DFT results

CuSe (F-43m), on the lattice of CuS by r²SCAN => calculated bandgap 0.00 eV